First-principles data

Within ωB97M-V/SMD//B3LYP-D4, the first transition state in the aqueous cleavage of the Si-N bond of SiCl(OH)2-NHSiH3 (a cluster model of nitride with leftover Cl) by two HF (3 further explicit waters, etchant at 1 mol/L, its parts already together, associative path; at this point: Si-F forms and 2 H transfers) is found to have a WBI of the Si–N bond to the leaving group of 0.81, an IAO partial charge of the central Si of 1.73 e, an IAO-derived partial atomic charge on the N being displaced of -1.19 e and a Si-F WBO (bond being formed) of 0.18.
Within ωB97M-V/SMD//B3LYP-D4, the intermediate in the aqueous cleavage of the Si-N bond of Si(OH)3-N(CH3)SiH3 (a cluster model of SiCN) by water (3 further explicit waters, in pure water, associative path; at this point: adduct) is found to have a WBI of the Si–N bond to the leaving group of 0.41, an IAO partial charge of the central Si of 1.81 e and an IAO-derived partial atomic charge on the N being displaced of -0.79 e.